DFT results

TaMnPd6 (P-6m2, No. 187) by PET-OMat-S (machine-learned potential) -> isotropic shear modulus μ (Hill approximation) 71.25 GPa, Young's modulus (Voigt–Reuss–Hill average) 182.3 GPa, C11 240.6 GPa, C12 79.29 GPa, C13 79.04 GPa, C33 286.4 GPa
NaLiZnS2 (P3m1, No. 156) by PET-OMat-S (machine-learned potential) -> isotropic shear modulus μ (Hill approximation) 22.90 GPa, Young's modulus (Voigt–Reuss–Hill average) 57.65 GPa, ν_H 0.259, longitudinal wave speed c_L in a polycrystal 4.990 km/s, speed of sound (shear waves, polycrystal) 2.848 km/s, Debye characteristic temperature from elastic data 354.7 K
Sc2Ni2S7 (Fd-3m, No. 227) by PET-OMAD-S (machine-learned potential) -> isotropic shear modulus μ (Hill approximation) 32.62 GPa, Young's modulus (Voigt–Reuss–Hill average) 88.80 GPa, C11 144.0 GPa, C12 87.80 GPa, C44 36.05 GPa, ν_H 0.361
Li2Ta2SeS3 (P3m1) by MACE-MPA-0 (machine-learned potential) -> isotropic shear modulus μ (Hill approximation) 43.67 GPa, Young's modulus (Voigt–Reuss–Hill average) 107.7 GPa, C11 168.1 GPa, C12 64.07 GPa, C13 21.90 GPa, C33 94.58 GPa